Computed values

optB88-vdW on rev-vdW-DF2 geometries predicts that an ordered monolayer of the silanetriol C12H28O3Si (O-H* + R-Si(OH)3 → O-Si(OH)2R* + H2O, R = dodecyl) on hydroxylated α-Al2O3(1-102) (terminal OH: 4.1 per nm², bridging OH: 4.1 per nm²) (4.11 molecules per nm², 1 per cell) (remark: this kind of calculation missed its lab check; such changes were mostly too negative; the silanes aren't cross-linked; protons moved, so the layer isn't quite the equation's product) has a work function change upon coating (vacuum level shift, no band bending) of 1.03 eV. RPBE//r²SCAN+rVV10 gives the etch reaction Ni(s) + 2 HCOOH(g) → Ni(HCOO)2(g) + H2(g) of bulk Ni (Fm-3m) (remark: only r2SCAN+rVV10 has a lab check's verdict; another spin state is close in energy) an overall reaction energy per atom removed of 1.74 eV. r²SCAN with HSE06 band edges predicts that interstitial Cr in Dy2O3 (Ia-3) (remark: a lower state may be missing; a further charge may be stable; a charge may not be stable; the carriers may be the host's own) has a highest stable charge state of 5 e. HSE06 ΔSCF on r²SCAN+rVV10 geometries predicts that a Si atom (bonded to 4 O, and to O of the surface) of intact adsorbed Si(OEt)4 on bare monoclinic ZrO2(-111) (coverage 0.75 per nm²) (remark: not checked against measurements) has a core-level Si 2p3/2 binding-energy shift (relative to Si bonded to 4 O in gaseous Si(OEt)4) of 0.56 eV. r²SCAN on HSE06 geometries gives substitutional germanium on the aluminum site adjacent to substitutional zirconium on the aluminum site in wurtzite AlN (P6_3mc, no. 186) (charge -1, spin 1/2, about Cs symmetry, nucleus: Al with 4 N at 1.85 to 1.90 Å, 3.34 Å from the atom with the most spin, mean of 2 alike) (remark: the isotropic part lacks core polarization) a ²⁷Al isotropic hyperfine coupling constant of 23.1 MHz and a b(²⁷Al) = (A∥ − A_iso)/2 of 1.40 MHz. hybrid DFT (HSE06) gives Al on Hf's site next to Ti on Hf's site in monoclinic HfO2 (P21/c) (charge 0, spin 1/2, about C1 symmetry, nucleus: O with 1 Al at 1.85 Å and 2 Hf at 2.03 to 2.13 Å, 2.68 Å from the atom with the most spin) (remark: a lower, rearranged state exists) a ¹⁷O isotropic hyperfine coupling constant of -6.25 MHz, a ¹⁷O dipolar hyperfine coupling T (A∥ = a_iso + 2T) of -5.30 MHz, a ¹⁷O CQ of -1.12 MHz, an asymmetry parameter of the electric-field-gradient (EFG) tensor of 0.41, a N↑ − N↓ in the atom's Voronoi cell of 0.028 electrons and a s-orbital spin population in the atom's PAW sphere of 0.001 electrons. PBEsol ΔSCF on r²SCAN+rVV10 geometries predicts that a surface O atom (bonded to H, and to Sn of the adsorbate; accepting an H bond from O; 0.5 Å above the adsorbate-free surface's top heavy atom) beside the adsorbed product of the step O-Sn(NMe2)3* + H2O → O-Sn(NMe2)2(OH)* + HNMe2 (earlier: Sn(NMe2)4 binds at O-H and loses NMe2 as HNMe2) on hydroxyl-terminated beta-Ga2O3 (010) surface carrying 5.8 OH/nm² at terminal sites and 5.8 OH/nm² at bridging sites (coverage 0.73 per nm²) (remark: its lab check passed, but had no case like this; the product may have lower forms) has a BE(O 1s) relative to E_vac of the surface prior to adsorption (single-line experimental calibration) of 536.61 eV and an oxygen 1s core-electron binding energy shift (ΔCEBE) from the same level in the substrate of 0.84 eV. r²SCAN+rVV10//rev-vdW-DF2 gives the surface reaction SiH3Cl_ad → SiH2Cl_ad + H_ad on Si-terminated NbSi2(10-12) in the presence of 9.1 coadsorbed Cl per nm² (1.53 nm² cell) (remark: the same calculation in rev-vdW-DF2 missed its lab check on clean surfaces' barriers; the surface itself rearranges; the layer rearranges into a lower form than its reference; an adsorbed state may be short-lived; the layer has a lower arrangement that the search missed; counts from the reactant's rearranged layer; the top may be too high, as its layer is in a higher form than the reactant's; the search may have missed a lower arrangement of the layer; may include a further rebuilding of the surface; the barrier may be far too high, as the top wasn't joined to the reactant; no saddle, as the path falls straight to the products) a proposed-path barrier height above the adsorbed initial state of 0.49 eV. r²SCAN+rVV10 gives a ferroelectric o-phase (Pca21) HfO2 (001) layer between two grounded W (110) contacts (8 cation planes thick, bcc W strained to fit the film, abrupt single-domain model, polarization counted from cubic fluorite, with 1 O removed for each outermost cation at its top interface, polarized toward the top interface, at the interface that the polarization points toward) (remark: not checked against measurements; the film reconstructed here) an interface distance d from the film's terminal cations to the electrode's first atomic layer of 2.40 angstrom, a corrugation of the electrode plane nearest the film of 0.30 angstrom and an areal Bader charge density of the nearer half of the electrode of -5.11 e/nm². DFT (r2SCAN) predicts that a Zn atom (with a share of the trapped electrons; neighbours O at 2.02, 2.12 and 2.18 Å; nearest metal Ga at 2.40 Å; 1.76 Å from the defect) at an O vacancy holding one H (charge -1; as H on metal; the missing O was bonded to 2 Ga and 1 Zn; nearest metals Zn at 1.8 Å, Ga at 1.9 Å, Ga at 2.1 Å, Zn at 2.7 Å and Ga at 3.4 Å) in amorphous gallium zinc oxide with an atomic Ga:Zn ratio of 1:2 (remark: not checked against measurements; a learned potential made the glass; metals trap two of the electrons, and in HSE06 such forms are almost never as stable as charge +1; without the cell's charged background, about 0.2 eV higher per unit of positive charge; with the core hole its sign may differ) has an initial-state Zn 1s core-level binding energy shift relative to the Zn average in the defect-free film of 0.77 eV and an initial-state zinc 1s core-electron binding energy minus that of the same atom without the defect of 0.41 eV. RPBE on r²SCAN geometries predicts that one impact of a neutral 5 eV O atom on TiN(100) surface without adsorbates (incident along the normal, on a line that passes 1.08 Å from N at the top and 1.12 Å from Ti 0.2 Å below the top, slab at 0 K) (remark: not checked against measurements; one trajectory, not a mean) has an irreversible energy change: relaxed slab with the O and all ejecta at rest, over the untouched slab and the free projectile of -5.77 eV. PBEsol ΔSCF on r²SCAN+rVV10 geometries gives a surface Ti atom (bonded to H and 5 O; 1.0 Å below the adsorbate-free surface's top heavy atom) beside the adsorbed product of the step H2 → H* + H* (H2 dissociates at a bond to H) on bare (110) surface of rutile TiO2 (coverage 0.87 per nm²) (remark: its calibration, in a metal, may not carry over; the product may have lower forms; less sure, as electrons probably drifted into a level that the hole pulls down; less sure for a transition metal in a compound) a BE(Ti 2p3/2) relative to E_vac of the surface prior to adsorption (single-line experimental calibration) of 463.06 eV. hybrid DFT (HSE06) predicts that a Si dangling bond (backed by three N) with the Si replaced by As, near the interface of Si3N4 on the polar faces of GaN (1.0 Å into the amorphous Si3N4 from interface 2, the N face, (000-1), of GaN against Si3N4) (remark: one site in one model) has a spin-only total magnetic moment of the supercell, charge state 0 of 0.00 μB, a nearest-neighbor distance of the As atom, to N, charge state 0 of 1.896 angstrom and an IAO charge of the As atom, charge state 0 of 1.02 e. r²SCAN+rVV10 predicts that a loss peak (mostly the O-H stretch of weakly hydrogen-bonded OH bonded to Si; the lower in wavenumber of 2 such) in the infrared difference spectrum (after less before, reacting groups only, field normal to the surface, 20 cm-1 line width) of the step O-H* + HfBr4 → O-HfBr3* + HBr on alpha-cristobalite SiO2 (101) surface carrying 4.9 × 10¹⁴ single silanols/cm² (1.6 nm² cell) (remark: not checked against measurements; the product may have lower forms) has an IR intensity loss per cell (equivalent single line of the same peak height) of 37 km/mol. PBEsol on r²SCAN+rVV10 geometries gives Ba-doped rock-salt SrO (4 Ba replacing Sr in 16 formula units) (one quasi-random cell, stress-free, space group P1, pseudocubic axes a ≤ b ≤ c) (remark: not checked against measurements) an average Born effective charge of O along the a axis of -2.53 e, a site-averaged b-axis Born effective charge of oxygen of -2.53 e and a ⟨Z*cc⟩ of O of -2.54 e. r²SCAN with a full core hole predicts that an O atom (neighbours Ga at 1.90 Å (which has 5 O), Ga at 1.98 Å (4 O), In at 2.11 Å (5 O), Zn at 2.20 Å (5 O); 2.47 Å from the defect) at an O vacancy (charge 0; the missing O was bonded to 2 In and 2 Ga; nearest metals Ga at 1.6 Å, In at 1.8 Å, In at 2.5 Å, Ga at 2.8 Å and Zn at 2.9 Å) in amorphous In-Ga-Zn oxide (In:Ga:Zn = 2:3:1) (remark: such values missed their lab check; a learned potential made the glass) has a chemical shift of the O K absorption edge onset vs. the same atom with the defect absent of -0.51 eV and a centre-of-gravity shift of the O K-edge absorption spectrum with respect to the same atom in the defect-free cell of -0.50 eV.